Simulation summary

## tricarbonyl(1,3-cyclohexadiene)ruthenium adsorbed on Si(100)-(2×1), with one Cl on each dimer atom, coverage 0.85 per nm², intact
HSE06-D3//r2SCAN+rVV10 results
remark: not checked against measurements
adsorbate binding energy E_b (more negative = stronger binding): -0.50 eV

## β-silicon nitride, Au at an interstitial site (Au_i), charge 0, spin 1/2, about C3h symmetry, nucleus: N with 3 Si at 1.74 to 1.75 Å, 2.88 Å from the atom with the most spin, mean of 6 alike
DD-PBE0 on HSE06 geometries results
a_iso(¹⁴N): 4.75 MHz
dipolar hyperfine coupling T of ¹⁴N (A∥ = A_iso + 2T): 1.44 MHz
¹⁴N NQCC: -2.32 MHz
net unpaired spin inside the atomic Voronoi polyhedron: 0.032 electrons

## nickel monosilicide (NiSi) in Pnma, Fe substitutional on Ni (Fe_Ni), chemical potentials bounded by the elemental phases or spontaneous vacancy formation, competing compounds not considered
optB86b-vdW on r2SCAN geometries results
remark: not checked against measurements
solution energy of Fe under Ni-rich conditions, relative to bulk Fe: 0.02 eV
solution energy of Fe under Si-rich conditions, relative to bulk Fe: -0.96 eV

## the aqueous cleavage of the Ge-H bond of Ge(SiH3)F2-H (a cluster model of SiGe) by OH⁻, 3 further explicit waters, etchant at 1 mol/L, associative path
ωB97M-V/C-PCM//B3LYP-D4 results
remark: this method missed its lab check; the change with temperature is unreliable; rough, as its top isn't a saddle; ωB97M-V's barriers for Ge and SiGe are far above those from measured etch rates
common logarithm of the transition-state theory (TST) rate per bond per second in 1 molar etchant at 80 °C: -5.1

## amorphous In-Ga-Zn-O (In:Ga:Zn = 2:2:1), Zn atom (bonded to 4 O; 3.28 Å from the defect) at interstitial H (charge -1; as H on metal; nearest metals In at 1.8 Å, Ga at 1.9 Å, Zn at 3.3 Å, In at 3.4 Å and In at 3.4 Å)
HSE06 on r2SCAN geometries results
remark: such values missed their lab check; a learned potential made the glass; usually not the lowest form at this charge; includes a lasting rearrangement of the glass; the sign means little, as η is near 1
⁶⁷Zn quadrupolar coupling constant C_Q: -22.0 MHz

## gas-phase reaction Hf(CH3O)(MeCp)2(CH3) + cyclo[OSiH2OSiH2] → Hf(OSiH2OSiH2OCH3)(MeCp)2(CH3), second reactant: a molecular model of a siloxane ring of two Si; surface modeled: silica
transition-state theory with Eckart tunneling on PBE0-D3(BJ)//ωB97X-D3(BJ) results
remark: not checked against measurements; in ωB97M-V at 300 °C it's limited by collisions, so only an upper bound; overstated, as the saddle lies below the reactants
log10(k_∞/cm³ molecule⁻¹ s⁻¹) at 100 °C: -9.6
log10(k_∞/cm³ molecule⁻¹ s⁻¹) at 200 °C: -9.5
log10(k_∞/cm³ molecule⁻¹ s⁻¹) at 300 °C: -9.6
log10(k_∞/cm³ molecule⁻¹ s⁻¹) at 400 °C: -10.0

## hydroxylated monoclinic ZrO2(-111), with 4.5 bridging OH per nm², C atom (in C3H9Si; bonded to 3 H and Si; one of 3 alike) of reacted SiMe3Cl (split into C3H9Si (on O) and Cl (on Zr)), coverage 0.75 per nm²
r2SCAN on r2SCAN+rVV10 geometries results
remark: other products may be lower
Bader atomic charge q(C) in the electronic ground state: -0.79 e
final-state partial charge on C from Bader analysis, including the charge of the core hole: -1.41 e
ΔN_Bader of the adsorbate (core-hole state minus ground state, overestimates charge transfer): 0.10
full span of initial-state C 1s XPS shifts within the set of like atoms (highest − lowest): 0.26 eV

## the aqueous cleavage of the Ge-F bond of [GeF4-F]⁻ by water, 3 further explicit waters, in pure water, associative path
ωB97M-V/SMD//B3LYP-D4 results
remark: this method missed its lab check
Gibbs free energy barrier at 25 °C (largest rise from the reactants or any preceding minimum): 61.6 kJ/mol
log10 of the Eyring rate constant per bond (s⁻¹) in pure water at 25 °C: 2.0

## individual copper adatom on the surface of monolayer 1T-SnS2
transition-state theory on PBEsol with r2SCAN+rVV10's prefactor results
remark: the same calculation in r2SCAN+rVV10 missed its lab check on barriers
hop frequency per pathway in the easiest direction at 25 °C: 4700 s⁻¹
hop frequency per pathway in the easiest direction at 100 °C: 330000 s⁻¹
hop frequency per pathway in the easiest direction at 250 °C: 4.2e+07 s⁻¹
hop frequency per pathway in the easiest direction at 400 °C: 6.2e+08 s⁻¹

## gaseous P(SiH3), name: (silyl)phosphorus
binary-encounter-Bethe (BEB) theory on Hartree-Fock orbitals with an ωB97M-V threshold results
remark: not checked against measurements
maximum total electron-impact ionization cross section: 8.57 Å²
electron energy at the ionization cross section maximum: 56 eV

## 4H-silicon carbide in P63mc, vanadium substitutional on Si, at the k site of Si, total magnetic moment 0 μ_B for q = +1 and 1 μ_B for q = 0
HSE06 results
remark: such barriers missed their lab check, and real ones can be far lower
Marcus-theory energy barrier to electron capture, initial charge +1: 2.06 eV
hole capture barrier E_b (classical, CCD, initial charge state q = 0): 0.38 eV
E_b (Marcus), hole capture, q = 0: 0.34 eV

## HfCl4 adsorbed on fluorinated hexagonal La2O3(0001), with 15.0 F per nm², not dissociated, surface concentration 0.83E14 cm-2
r2SCAN+rVV10 results
remark: not checked against measurements; one of several forms of this termination; the surface is metastable, as it has a lower form; a bond of the surface opens
adsorbate binding energy E_b (more negative = stronger binding): -2.13 eV

## fluorite-type nickel disilicide, at the r2SCAN equilibrium geometry
HSE06 results
G/A (ballistic) across (001): 0.500 ×10¹⁵ S/m²
G/A (ballistic) across (110): 0.535 ×10¹⁵ S/m²
G/A (ballistic) across (111): 0.569 ×10¹⁵ S/m²

## InGaZnO4 in a low-density amorphous state at 4.75 g/cm³, O atom (bonded to 2 In and 1 Zn; 3.49 Å from the defect) at an O vacancy holding two H (charge +2; as one H on metal and a hydroxyl; the missing O was bonded to 2 In and 1 Ga; nearest metals Ga at 1.7 Å, In at 2.0 Å, In at 2.3 Å, In at 3.6 Å and Zn at 4.6 Å)
LAK on r2SCAN geometries results
remark: such values missed their lab check; a learned potential made the glass
¹⁷O quadrupolar coupling constant C_Q: 4.26 MHz

## Ta/N co-substituted rutile TiO2 (1 Ti-site Ta and 1 O-site N per 8 f.u.), lowest in energy of the arrangements tried, relaxed to σ_ij = 0, Cm space group
r2SCAN+rVV10 results
remark: not checked against measurements
normalised weight w_O at the valence band edge: 0.71
normalised weight w_N at the valence band edge: 0.19
normalised weight w_Ti at the valence band edge: 0.09
relative contribution of Ti orbitals to the CB edge: 0.92
relative contribution of O orbitals to the CB edge: 0.06

## titanium-doped HfO2 in the polar Pca2_1 phase, Ti on 6.25% of cation sites, ε_biax = +2%, (001) film, one Hf30Ti2O64 SQS, monodomain, axes: 1 long, 3 along P (P = 0 in fluorite)
GGA-PBEsol results
remark: not checked against measurements
stiffness tensor element c44: 81 GPa
stiffness tensor element c55: 59 GPa
stiffness tensor element c66: 102 GPa

## clean Si-Co-Si trilayer-terminated CoSi2(111), surface Co atom (bonded to 7 Si, and to Zr of the adsorbate; 0.4 Å below the adsorbate-free surface's top heavy atom) beside intact adsorbed ZrCl4, adsorbate coverage of 0.91 per nm²
RPBE ΔSCF on r2SCAN+rVV10 geometries results
remark: its lab check passed, but had no case like this; its calibration, in a metal, may not carry over; at best metastable, as a reacted form is lower
binding energy E_b of the cobalt 2p3/2 level with respect to the Fermi energy after calibration to one experimental line: 778.74 eV

## polar dissociation of an isolated IrCl(PF3)2 molecule to Ir(PF3)2⁺ and Cl⁻ by electron impact
r2SCAN-D4//ωB97X-D3(BJ) results
remark: not checked against measurements
0 K thermochemical threshold energy: 8.56 eV

## reaction LuOCl(g) + e⁻ → LuO⁻(g) + Cl(g)
ωB97M-V//ωB97X-D3(BJ) results
remark: not checked against measurements
0 K thermochemical threshold energy: 2.87 eV

## the gas-phase dissociative ionization e⁻ + SiF(NHMe) → Si(NHMe) + F⁺ + 2 e⁻
CCSD(T)//ωB97X-D3(BJ) results
remark: not checked against measurements
0 K thermochemical threshold energy: 23.64 eV

## SiH3SiH2SiH2/TiSi(210) (Si termination, lattice parameters b < c < a)
rev-vdW-DF2 results
remark: this method missed its lab check; an adsorbate has partly split
formation energy referenced to gas-phase SiH4 and H2: -2.34 eV

## B20 ruthenium monosilicide, Cl substitutional on Si (Cl_Si)
HSE06 results
minimum Cl–Ru interatomic distance in charge state +1: 2.24 angstrom
displacement of Cl from the lattice site in charge state +1: 0.23 angstrom
minimum Cl–Ru interatomic distance in charge state 0: 2.24 angstrom
displacement of Cl from the lattice site in charge state 0: 0.26 angstrom

## the aqueous conversion of [Ge(HO2)(OH)3(H2O)] (trigonal bipyramidal, singlet, ligand bound by 1 O, protonated at O) to [Ge(HO2)(OH)3] (tetrahedral, singlet, ligand bound by 1 O, protonated at O), balanced by liquid water; ligand, in any protonation state: peroxide
ωB97M-V/SMD//B3LYP-D4 with 12 explicit outer waters and a learned potential's vibrations results
remark: not checked against measurements; unsure by about 10 kJ/mol
standard ΔG at 25 °C: 20.0 kJ/mol

## anatase TiO2 with 2 Y for Ti and 1 W for Ti in 8 formula units, lowest arrangement found, stress-free, space group P1, the ideal anatase cell's axes a ≤ b
PBEsol on r2SCAN+rVV10 geometries results
remark: not checked against measurements; the anatase cell is partly reconstructed
avg. W Born effective charge (BEC, aa component): 4.53 e
mean Born charge of tungsten in the b direction: 7.00 e
⟨Z*_cc⟩ of W: 5.56 e
avg. O Born effective charge (BEC, aa component): -2.70 e
mean Born charge of oxygen in the b direction: -2.86 e
⟨Z*_cc⟩ of O: -2.36 e